First-principles data

Crystal; Space group; Case; Method; Result
Cr3Te2Se; P-6m2, no. 187; -; DFT (PBEsol); "density of electronic states g(E) within roughly 0.2 eV on either side of the Fermi level 0.460 states/eV per atom; spin polarization around the Fermi energy 60.11 %; highest spin moment of any atom 3.804 Bohr magnetons"
Pt3NiSi4; Pm; Sb substituting for Si (next to 2 Ni, 4 Pt and 2 Si), 6.25% Sb; DFT (PBEsol); density of electronic states g(E) within roughly 0.4 eV on either side of the Fermi level 0.293 states/eV per atom